Calculated properties

## gas-phase reaction CuCp(PMe3) → CuCp + PMe3
r2SCAN-D4//PBE0-D3(BJ) results
remark: this method missed its lab check
bond dissociation enthalpy at 298 K: 255.0 kJ/mol

## gas-phase reaction HfEt3 → HfEt2 + Et
ωB97M(2)//PBE0-D3(BJ) results
remark: not checked against measurements
bond dissociation enthalpy at 298 K: 279.6 kJ/mol

## the gas-phase reaction Mo(CO)5(N2) → Mo(CO)5 + N2
ωB97M(2)//PBE0-D3(BJ) results
remark: this method missed its lab check
bond dissociation enthalpy at 298 K: 86.8 kJ/mol

## gas-phase reaction BCl2(OMe) → BCl(OMe) + Cl
ωB97M(2)//PBE0-D3(BJ) results
remark: not checked against measurements
bond dissociation enthalpy at 298 K: 504.3 kJ/mol

## gas-phase reaction SnCl3Br → SnCl3 + Br
ωB97M(2)//PBE0-D3(BJ) results
bond dissociation enthalpy at 298 K: 301.0 kJ/mol

## gas-phase reaction AsMe2(SiH3) → AsMe2 + SiH3
PBE0-D3(BJ) results
bond dissociation enthalpy at 298 K: 259.1 kJ/mol
reaction entropy at 298 K and 1 bar: 159 J/(mol K)

## gas-phase reaction Sn(NEtMe)2 → Sn(NEtMe) + NEtMe
ωB97M(2)//PBE0-D3(BJ) results
remark: not checked against measurements
bond dissociation enthalpy at 298 K: 257.2 kJ/mol

## the gas-phase reaction As(NH2)3 → As(NH2)2 + NH2
r2SCAN-D4//PBE0-D3(BJ) results
remark: not checked against measurements
bond dissociation enthalpy at 298 K: 277.8 kJ/mol

## the gas-phase reaction BiMe2(OSiMe3) → BiMe2 + OSiMe3
ωB97M-V//PBE0-D3(BJ) results
remark: not checked against measurements
bond dissociation enthalpy at 298 K: 319.4 kJ/mol
Gibbs energy of reaction at 298 K and 1 bar: 268 kJ/mol
Gibbs energy of reaction at 500 K and 1 bar: 230 kJ/mol
Gibbs energy of reaction at 700 K and 1 bar: 192 kJ/mol

## gas-phase reaction Ti(CF3)(OMe)3 → Ti(OMe)3 + CF3
ωB97M(2)//PBE0-D3(BJ) results
bond dissociation enthalpy at 298 K: 260.8 kJ/mol

## gas-phase reaction GeMe3(NC4H8) → GeMe3 + NC4H8, NC4H8: pyrrolidino
r2SCAN-D4//PBE0-D3(BJ) results
remark: not checked against measurements
bond dissociation enthalpy at 298 K: 281.4 kJ/mol

## gas-phase reaction SbMe2Et → SbMe2 + Et
ωB97M-V//PBE0-D3(BJ) results
bond dissociation enthalpy at 298 K: 232.4 kJ/mol
Gibbs energy of reaction at 298 K and 1 bar: 179 kJ/mol
Gibbs energy of reaction at 500 K and 1 bar: 142 kJ/mol
Gibbs energy of reaction at 700 K and 1 bar: 105 kJ/mol

## gas-phase reaction AlMe2(NEt2) → AlMe2 + NEt2
r2SCAN-D4//PBE0-D3(BJ) results
remark: not checked against measurements
bond dissociation enthalpy at 298 K: 361.8 kJ/mol

## gas-phase reaction ZrH2 → ZrH + H
PBE0-D3(BJ) results
remark: not checked against measurements; a ground state's spin is unsure; spin-orbit coupling is treated only roughly
bond dissociation enthalpy at 298 K: 283.5 kJ/mol
reaction entropy at 298 K and 1 bar: 94 J/(mol K)

## gas-phase reaction Rh(MeCp)(C4H6) → Rh(C4H6) + MeCp, C4H6: butadiene
CCSD(T)//PBE0-D3(BJ) results
remark: not checked against measurements
bond dissociation enthalpy at 298 K: 458.0 kJ/mol

## gas-phase reaction In(dmp) → In + dmp, dmp: 3-dimethylaminopropyl
ωB97M(2)//PBE0-D3(BJ) results
remark: not checked against measurements; spin-orbit coupling is treated only roughly
bond dissociation enthalpy at 298 K: 246.7 kJ/mol

## gas-phase reaction GaBr3(C2H4) → GaBr3 + C2H4
r2SCAN-D4//PBE0-D3(BJ) results
remark: this method missed its lab check; a ligand is only loosely held
bond dissociation enthalpy at 298 K: 38.2 kJ/mol

## the gas-phase reaction MoBr3 → MoBr2 + Br
CCSD(T)//PBE0-D3(BJ) results
bond dissociation enthalpy at 298 K: 319.7 kJ/mol

## gas-phase reaction AlHBr2 → AlHBr + Br
ωB97M(2)//PBE0-D3(BJ) results
remark: not checked against measurements
bond dissociation enthalpy at 298 K: 422.6 kJ/mol

## gas-phase reaction InF3(thf) → InF3 + THF, thf: tetrahydrofuran
ωB97M(2)//PBE0-D3(BJ) results
remark: this method missed its lab check
bond dissociation enthalpy at 298 K: 128.7 kJ/mol

## gas-phase reaction GeCl4(C2H4) → GeCl4 + C2H4
PBE0-D3(BJ) results
remark: not checked against measurements; a ligand is only loosely held
bond dissociation enthalpy at 298 K: 5.8 kJ/mol
reaction entropy at 298 K and 1 bar: 100 J/(mol K)

## the gas-phase reaction SnMe3(nBu) → SnMe3 + nBu
ωB97M-V//PBE0-D3(BJ) results
bond dissociation enthalpy at 298 K: 278.6 kJ/mol
Gibbs energy of reaction at 298 K and 1 bar: 222 kJ/mol
Gibbs energy of reaction at 500 K and 1 bar: 182 kJ/mol
Gibbs energy of reaction at 700 K and 1 bar: 142 kJ/mol

## gas-phase reaction Ir(C5Me5)(CO)2 → Ir(CO)2 + C5Me5
ωB97M(2)//PBE0-D3(BJ) results
remark: not checked against measurements; far from the other functionals; spin-orbit coupling is treated only roughly
bond dissociation enthalpy at 298 K: 433.4 kJ/mol

## gas-phase reaction BiH2(NCO) → BiH2 + NCO
ωB97M(2)//PBE0-D3(BJ) results
remark: not checked against measurements
bond dissociation enthalpy at 298 K: 284.3 kJ/mol

## gas-phase reaction Ti(NMe2)4(C2H4) → Ti(NMe2)4 + C2H4
ωB97M-V//PBE0-D3(BJ) results
remark: not checked against measurements; a ligand is only loosely held
bond dissociation enthalpy at 298 K: 11.4 kJ/mol
Gibbs energy of reaction at 298 K and 1 bar: -26 kJ/mol
Gibbs energy of reaction at 500 K and 1 bar: -54 kJ/mol
Gibbs energy of reaction at 700 K and 1 bar: -81 kJ/mol

## gas-phase reaction SbMe2(SiH3) → SbMe2 + SiH3
ωB97M(2)//PBE0-D3(BJ) results
bond dissociation enthalpy at 298 K: 246.9 kJ/mol

## gas-phase reaction Cu(nacnac) → Cu + nacnac, nacnac: N,N'-dimethyl-2,4-pentanediiminato
ωB97M-V//PBE0-D3(BJ) results
remark: not checked against measurements
bond dissociation enthalpy at 298 K: 343.1 kJ/mol
Gibbs energy of reaction at 298 K and 1 bar: 294 kJ/mol
Gibbs energy of reaction at 500 K and 1 bar: 262 kJ/mol
Gibbs energy of reaction at 700 K and 1 bar: 230 kJ/mol

## gas-phase reaction Sn(NMe2)3(OH) → Sn(NMe2)2(OH) + NMe2
ωB97M-V//PBE0-D3(BJ) results
remark: not checked against measurements
bond dissociation enthalpy at 298 K: 237.2 kJ/mol
Gibbs energy of reaction at 298 K and 1 bar: 180 kJ/mol
Gibbs energy of reaction at 500 K and 1 bar: 139 kJ/mol
Gibbs energy of reaction at 700 K and 1 bar: 99 kJ/mol

## gas-phase reaction SiF4(NH3) → SiF4 + NH3
r2SCAN-D4//PBE0-D3(BJ) results
remark: not checked against measurements
bond dissociation enthalpy at 298 K: 37.8 kJ/mol

## gas-phase reaction NbCl5(thf) → NbCl5 + THF, thf: tetrahydrofuran
ωB97M-V//PBE0-D3(BJ) results
remark: not checked against measurements
bond dissociation enthalpy at 298 K: 95.9 kJ/mol
Gibbs energy of reaction at 298 K and 1 bar: 44 kJ/mol
Gibbs energy of reaction at 500 K and 1 bar: 8 kJ/mol
Gibbs energy of reaction at 700 K and 1 bar: -26 kJ/mol

## gas-phase reaction MnCp(CO)2(py) → MnCp(CO)(py) + CO, py: pyridine
r2SCAN-D4//PBE0-D3(BJ) results
remark: this method missed its lab check; a ground state's spin is unsure
bond dissociation enthalpy at 298 K: 195.5 kJ/mol

## gas-phase reaction Sb(OiPr)3 → Sb(OiPr)2 + OiPr
r2SCAN-D4//PBE0-D3(BJ) results
remark: not checked against measurements
bond dissociation enthalpy at 298 K: 306.7 kJ/mol